Computed values

* Al2NP (Pmc21): r²SCAN+D3(BJ)-ATM formation energy -0.99 eV atom⁻¹
* Ba2LaRh (P4/nmm): PBEsol formation energy -0.29 eV atom⁻¹
* AlGaIn6N6As2 (Cm): r²SCAN+rVV10 formation energy -0.22 eV atom⁻¹
* MnNi3Ga2 (P-3m1): vdW-DF2 (remark: doubtful: it includes the strain energy of another functional's geometry) formation energy -0.12 eV atom⁻¹
* SnGe6Se3S2Te2 (Imm2): BLYP (remark: doubtful: it includes the strain energy of another functional's geometry) formation energy -0.16 eV atom⁻¹
* LaNiAs2 (P4/nmm): PBEsol formation energy -0.93 eV atom⁻¹
* Sc2LiGa2 (P4/mbm): WC (remark: doubtful: it includes the strain energy of another functional's geometry) formation energy -0.46 eV atom⁻¹
* Ni3Se4O10Cl2 (C2/m): r2SCAN (remark: not the ground state) formation energy -0.93 eV atom⁻¹
* RuAl2 (Fddd): HSE06 formation energy -0.89 eV atom⁻¹
* HfTiAuCu (P4mm): LDA (remark: doubtful: it includes the strain energy of another functional's geometry) formation energy -0.33 eV atom⁻¹
* BaSrTi2Sn4O12 (I4mm): PBEsol formation energy -2.32 eV atom⁻¹
* Cd2Hg2ZnTe5 (I-4m2): HSE06 formation energy -0.47 eV atom⁻¹
* Rb2SnI6 (rubidium hexaiodostannate(IV)) (P2_1/c): PBEsol+D3(BJ) (remark: doubtful: it includes the strain energy of another functional's geometry) formation energy -1.27 eV atom⁻¹
* In6NSb3As2 (Cm): r2SCAN formation energy -0.13 eV atom⁻¹
* Mo3Cr4 (I4/mmm): PBEsol formation energy 0.09 eV atom⁻¹
* Sc6GaN7 (I4/mmm): r²SCAN+rVV10 formation energy -1.96 eV atom⁻¹